Calculated properties

1. MgCd2Sn2Se5 (R3m), R3m-ordered, unlike-pair fraction 30%: optPBE-vdW calculated bandgap energy 0.00 eV
2. AlMoN2 (P-3m1): optB86b-vdW calculated bandgap energy 0.00 eV